1. Nb2MoS6 in C2/m: r2SCAN+rVV10 lightness in the CIE L*a*b* color space 71, redness (a*) -7, colour coordinate b* 10, colour coordinate C* (CIELAB) 13